DFT results

## VSe$_2$ [P$\bar{3}$m1, no. 164]
PBE+D3(BJ) results
remark: not the ground state
mean ρ$_0$ × λ over crystal directions: 15.82 10⁻¹⁶ Ω m²
basal-plane resistivity scaling figure of merit (ρ$_{0λ}$): 12.24 10⁻¹⁶ Ω m²
ρ × λ parallel to the c axis: 38.04 10⁻¹⁶ Ω m²

## NbW$_2$Mo [P4mm, no. 99]
PBEsol results
mean ρ$_0$ × λ over crystal directions: 8.032 10⁻¹⁶ Ω m²
basal-plane resistivity scaling figure of merit (ρ$_{0λ}$): 7.984 10⁻¹⁶ Ω m²
ρ × λ parallel to the c axis: 8.130 10⁻¹⁶ Ω m²
ν (Hill average): 0.306
longitudinal acoustic velocity (polycrystalline average): 5.515 km s⁻¹
isotropic aggregate V$_S$: 2.914 km s⁻¹

## RuCoNi [I4mm, no. 107]
PBEsol results
mean ρ$_0$ × λ over crystal directions: 5.211 10⁻¹⁶ Ω m²
basal-plane resistivity scaling figure of merit (ρ$_{0λ}$): 4.497 10⁻¹⁶ Ω m²
ρ × λ parallel to the c axis: 7.639 10⁻¹⁶ Ω m²

## CoTi$_2$Al [R3m, no. 160], using the CoCu$_2$Al cell parameters
PBE results
mean ρ$_0$ × λ over crystal directions: 12.09 10⁻¹⁶ Ω m²
basal-plane resistivity scaling figure of merit (ρ$_{0λ}$): 10.01 10⁻¹⁶ Ω m²
ρ × λ parallel to the c axis: 20.70 10⁻¹⁶ Ω m²

## TiMoN [P3m1, no. 156]
PBEsol results
mean ρ$_0$ × λ over crystal directions: 11.26 10⁻¹⁶ Ω m²
basal-plane resistivity scaling figure of merit (ρ$_{0λ}$): 11.69 10⁻¹⁶ Ω m²
ρ × λ parallel to the c axis: 10.49 10⁻¹⁶ Ω m²
ν (Hill average): 0.270
longitudinal acoustic velocity (polycrystalline average): 7.624 km s⁻¹
isotropic aggregate V$_S$: 4.277 km s⁻¹

## MgInGe [F$\bar{4}$3m, no. 216]
PBEsol results
mean ρ$_0$ × λ over crystal directions: 8.746 10⁻¹⁶ Ω m²

## TiNbC$_2$ [P4/mmm, no. 123]
PBE results
mean ρ$_0$ × λ over crystal directions: 9.632 10⁻¹⁶ Ω m²
basal-plane resistivity scaling figure of merit (ρ$_{0λ}$): 9.771 10⁻¹⁶ Ω m²
ρ × λ parallel to the c axis: 9.365 10⁻¹⁶ Ω m²
ν (Hill average): 0.201
longitudinal acoustic velocity (polycrystalline average): 9.376 km s⁻¹
isotropic aggregate V$_S$: 5.737 km s⁻¹

## Co2Ir [I4/mmm]
PBE results
remark: not the ground state
mean ρ$_0$ × λ over crystal directions: 4.765 10⁻¹⁶ Ω m²
basal-plane resistivity scaling figure of merit (ρ$_{0λ}$): 4.508 10⁻¹⁶ Ω m²
ρ × λ parallel to the c axis: 5.380 10⁻¹⁶ Ω m²